DFT results

indium monosulfide (InS) (P6_3mc) / PBE+D3(BJ) / crystal density: 4.636 g cm⁻³ / mean nearest-neighbor separation: 2.533 Å / unit cell dimension a: 3.882 Å / unit-cell parameter c: 32.25 Å / average nearest-neighbor distance at the 4-coordinate In site: 2.599 Å; vs measured: InS (Pnnm): density 5.18 g/cm³
ScInGa2O6 (R3) / PBEsol (remark: doubtful) / mh* (harmonic average over directions): 1.996 m0
Ge11Si (Cm) / r2SCAN / unit cell dimension a: 17.41 Å / length of lattice vector b: 3.999 Å / unit-cell parameter c: 7.998 Å / crystal density: 5.068 g cm⁻³ / mean nearest-neighbor separation: 2.438 Å / angle β between the conventional lattice vectors a and c: 103.3 deg
Nb8CN7 (C2/m) / LDA / N(E) within ~0.4 eV of EF: 0.282 states/eV per atom
GeSb2Se2Te2 (Imm2) / r2SCAN / heat of formation: -0.08 eV per atom
Si2GeO6 (C222), +1.6% (001) biaxial strain / PET-OMat-S (machine-learned potential) / strain energy Es: 2.833 meV atom⁻¹ / mean in-plane normal stress in the tension-positive convention: 1.903 GPa
Al6AgAuHf4 (C2/m) / LAK / calculated band-gap energy: 0.00 eV
Mn5LiF12 (Cmmm) / PBE+U / unit cell dimension a: 6.832 Å / length of lattice vector b: 6.933 Å / unit-cell parameter c: 9.850 Å
ZnSnO2 (P4mm) / HSE06@PBE / calculated band-gap energy: 2.23 eV
Sn2CGe (P3m1) / rev-vdW-DF2 / N(E) within ~0.2 eV of EF: 0.382 states/eV per atom
GeSb2Se4 (R3m) / HSE06 (remark: doubtful: the step to a band edge, which was taken from another method's bands, may not hold here) / calculated band-gap energy: 0.16 eV
HfSSe, atomically thin sheet / PET-OMat-S (machine-learned potential) / heat of formation: -1.47 eV per atom
AlYN2 (P4/mmm) / MACE-MPA-0 (machine-learned potential) (remark: without LO-TO splitting) / top zone-centre optical mode: 568 cm⁻¹
Nb (Fm-3m) / vdW-DF-cx (remark: doubtful: the cell is unstable against strain in DFT) / c11: -26.23 GPa / c12: 280.4 GPa / c44: -66.31 GPa
PbLi4Se2I2 (P4/mmm), under uniaxial strain of +2.4% in the [100] direction / PET-MAD-S 1.6 (machine-learned potential) / strain energy Es: 1.385 meV atom⁻¹ / uniaxial stress (+ tensile, − compressive): 0.680 GPa
tin disulfide (SnS2), atomically thin sheet / r2SCAN / mean nearest-neighbor separation: 2.573 Å / vertical height h between the lowest and highest atoms: 2.925 Å / unit cell dimension a: 3.667 Å / average nearest-neighbor distance at the 6-coordinate Sn site: 2.573 Å
tantalum carbide (TaC) (P6_3/mmc) / PBEsol / unit cell dimension a: 3.684 Å / unit-cell parameter c: 4.389 Å / crystal density: 12.43 g cm⁻³ / mean nearest-neighbor separation: 2.127 Å; vs measured: TaC (NaCl type, Fm-3m): density 14.5 g/cm³ (X-ray density)
Hf4NbN5 (I4/mmm), +4.5% biaxial strain in the (001) plane / PBEsol / unit cell dimension a: 3.302 Å / unit-cell parameter c: 22.06 Å / crystal density: 12.11 g cm⁻³ / mean nearest-neighbor separation: 2.189 Å / minimum distance from N to its nearest neighbors: 2.149 Å / maximum distance from N to its first-shell neighbors: 2.336 Å
Al4Ir2Ru2Mo (P3m1), under uniaxial strain of +3% in the [0001] direction / CHGNet 0.3.0 (machine-learned potential) / volume: 17.4 Å^3/atom
Al2Cu2Ag2Au3 (P3m1), at 6 GPa / r²SCAN+D3(BJ) / N(E) within ~0.2 eV of EF: 0.260 states/eV per atom
MnAgO2 (Cmcm), +2% (001) biaxial strain / MACE-MPA-0 (machine-learned potential) / volume: 13.9 Å^3/atom
CSi7 (R3) / PBE / N(E) within ~0.2 eV of EF: 0.125 states/eV per atom
2H-CuGaO2 (P63/mmc) / LDA (remark: doubtful: it includes the strain energy of another functional's geometry) / heat of formation: -1.59 eV per atom
PtZrS2Se2 (P2/m) / PBE+D3(BJ) / mh* (harmonic average over directions): 0.471 m0